First-principles data

With r2SCAN, we obtain for TiPdPb [P-4m2] a bulk modulus of 117 GPa.
When Y2Si2O7 (P21/c) is measured, the shear modulus is 61 GPa (γ, ceramic) and the Young's modulus is 155 GPa (γ, ceramic). With r2SCAN, we obtain for gamma-YPS [P2_1/c] a shear modulus of 66 GPa and a Young's modulus of 172 GPa.
Calculations on Ba2SrWO6 [P2_1/c] (temperature: 300) with Boltzmann equation in the hybrid HSE06 yield a mean lattice thermal conductivity in HSE06 at 300 K of 0.99 W/(m K), a lattice thermal conductivity in its worst direction at 300 K by the Boltzmann equation in HSE06 of 0.96 W/(m K), a ratio of the best direction's lattice thermal conductivity to the worst's at 300 K by the Boltzmann equation in HSE06 of 1.06, a mean width of the phonons, as a share of their frequency, at 300 K by the Boltzmann equation in HSE06 of 6.25 % and a share of the lattice thermal conductivity that is tunnelling between modes at 300 K by the Boltzmann equation in HSE06 of 38.35 %.
With r2SCAN+D4, we obtain for HfI [P4/nmm] a net magnetic moment of 0.00 μB/atom.
Calculations on Mg3Al2N4 [C2/c] with r2SCAN+rVV10 yield a shear modulus of 91 GPa and a Young's modulus of 225 GPa.
Experiment gives BeBr2 (Ibam) a cohesive energy of 3.13 eV per atom (heats of formation). Experiment gives BeBr2 (orthorhombic, Ibam) a density of 3.465 g/cm³ (298 K). Calculations on BeBr2 [P42/nmc] with r2SCAN+rVV10 yield a density of 3.95 g/cm³, an energy above competing phases of 18 meV/atom and a cohesive energy of 3.40 eV/atom.
With r2SCAN, we obtain for LaHfO2N [Pnma] a volume of 13.8 Å³/atom.
Calculations on MnFeCo2 [Fm-3m] with r2SCAN yield a largest atomic moment of 3.15 μB, a magnetisation of 2.31 T, a size of the spin polarisation at Fermi level of 21 % and a lead of parallel spins over the best other order of 244 meV per magnetic atom.
Calculations on TiSiO4 [I41/amd] with r2SCAN+U yield a volume of 9.7 Å³/atom.
With r2SCAN+U, we obtain for NaNi3O6 [C2/m] a shear modulus of 33.1 GPa and a Young's modulus of 86.1 GPa.
With r2SCAN, we obtain for CdGe3Te4 [R3m] a volume of 28.2 Å³/atom.
Calculations on AuAsI [P-1] with r2SCAN (remark: the doped crystal may be unstable) yield an electron-phonon coupling λ with 0.1 holes per atom in r2SCAN of 0.57, a logarithmic mean energy of the phonons that couple with 0.1 holes per atom in r2SCAN of 3.5 meV, a superconducting temperature by anisotropic theory with 0.1 holes per atom in r2SCAN of 0.7 K and a superconducting temperature with 0.1 holes per atom in r2SCAN of 0.6 K.
With r2SCAN, we obtain for BaRh3Ga2 [P6/mmm] a volume of 18.3 Å³/atom.
With r2SCAN, we obtain for SrMnSn [P4/nmm] a shear modulus of 30 GPa and a Young's modulus of 73 GPa.
With r2SCAN, we obtain for FeIrSb5Te(010) [C2/m] (non-spin-polarized) a surface energy of 0.86 J/m2.
Calculations on PdHg [P6_3/mmc] with r2SCAN, Reuss's bound at 300 K yield a Reuss bulk modulus at 300 K by r2SCAN of 85.2 GPa.
Calculations on Y4Cr2NbSbO14 [C2] with PBEsol, quasi-harmonic to first order yield a mean linear thermal expansion at 300 K by PBEsol of 8.0 10⁻⁶/K, a mean linear thermal expansion from 300 to 1000 K by PBEsol of 9.3 10⁻⁶/K, a mean Grüneisen parameter at 300 K by PBEsol of 1.56 and a thermal pressure coefficient at 300 K by PBEsol of 4.20 MPa/K.
With r2SCAN, we obtain for the (010) surface of YbTa2O6 [Pnma] a surface energy of 1.35 J/m2.
With SCAN, we obtain for BaPbMnTcO6 [F-43m] a formation energy of -2.03 eV/atom.
With r2SCAN+rVV10, we obtain for BeGa2S4 [I-4] a shear modulus of 41 GPa and a Young's modulus of 100 GPa.
With Meep, on r2SCAN, we obtain for CoPtSi [Pnma] a contrast of the mask's dense lines of 97.6 % and a mask's difference in best focus between two pitches of 5.8 nm.
Calculations on Ag2CdNiO4 [P2/c] (temperature: 600, bands: hse06, carriers: electrons, doping: 19) with phonons at Γ and the response to a field (r2SCAN+U) yield a static permittivity, as AMSET was given it of 13.8 and a polar phonon's effective energy of 37 meV.
With HSE06, on the structure from r2SCAN, of the electrons alone, at long wavelengths, we obtain for TlGdTi2O6 [Pmc21] a birefringence in HSE06 of 0.093 and a refractive index in HSE06 of 2.389.
With HSE06, of the electrons alone, at long wavelengths, we obtain for MgNb2O4 [Pnnm] a birefringence of 1.370 and a refractive index of 2.843.
With strained cells' stresses (r2SCAN), we obtain for Ag2CuTaTe4 [P-42m] (temperature: 600, bands: hse06, carriers: holes, doping: 19) a longitudinal modulus, as AMSET was given it of 41 GPa.
Experimentally, C (Fd-3m) has a density of 3.51 g/cm³ (diamond, 298 K, type I) and a cohesive energy of 7.36 eV per atom (diamond, bulk 3D crystal). With r2SCAN+rVV10, we obtain for carbon (C) [Fd-3m] a density of 3.54 g/cm³, an energy above competing phases of 72 meV/atom and a cohesive energy of 7.64 eV/atom.
With r2SCAN+rVV10, we obtain for ordered Ga0.25Al0.75Sb [P-43m] (temperature: 300) a lattice thermal conductivity in its best direction at 300 K by the Boltzmann equation in r2SCAN of 41.29 W/(m K), a mean lattice thermal conductivity with one isotope of each element at 300 K by the Boltzmann equation in r2SCAN of 42.19 W/(m K), a share of the heat-carrying phonons' scattering that is by four-phonon collisions in r2SCAN with dispersion forces at 300 K of 17 %, a free path beyond which half of the heat is carried at 300 K by the Boltzmann equation in r2SCAN of 754.4 nm, a lattice thermal conductivity along a at 300 K by the Boltzmann equation in r2SCAN of 41.29 W/(m K) and a lattice thermal conductivity along b at 300 K by the Boltzmann equation in r2SCAN of 41.29 W/(m K).
Calculations on In3SnO6 [R-3] with G0W0@r2SCAN yield a narrowing of the bands at the Fermi level by G0W0 from r2SCAN of -5 %, an occupied bandwidth by G0W0 from r2SCAN of 3.30 eV and a quasiparticle weight Z at the Fermi level by G0W0 from r2SCAN of 0.67.
Calculations on Cu14ZnSi4 [I-42d] with r2SCAN yield a volume of 11.8 Å³/atom.
Calculations on AgIrS2 [R-3m] with HSE06, of the electrons alone, at long wavelengths yield a birefringence of 0.153 and a refractive index of 2.972.
With r2SCAN+rVV10, we obtain for CuPt3O4(201) [Cmmm] a surface energy of 1.33 J/m2.
Calculations on TiGe2O6 [P4_2/mnm] with HSE06 yield a net magnetic moment of 0.00 μB/atom.